Task: estimate the G0W0@ωB97X-D3(BJ)//ωB97X-D3(BJ) result for gaseous ZrBr4 (name: zirconium tetrabromide) (remark: not checked against measurements).
Answer: BE of occupied level 7 (levels counted from the highest, degeneracies grouped) 38.7 eV

Task: estimate the G0W0@ωB97X-D3(BJ)//ωB97X-D3(BJ) result for gaseous InMeBr (name: bromo(methyl)indium) (remark: not checked against measurements).
Answer: BE of occupied level 7 (levels counted from the highest, degeneracies grouped) 13.5 eV, BE of occupied level 8 (levels counted from the highest, degeneracies grouped) 14.5 eV, BE of occupied level 9 (levels counted from the highest, degeneracies grouped) 22.2 eV, BE of occupied level 10 (levels counted from the highest, degeneracies grouped) 23.0 eV, BE of occupied level 11 (levels counted from the highest, degeneracies grouped) 24.7 eV and BE of occupied level 12 (levels counted from the highest, degeneracies grouped) 24.9 eV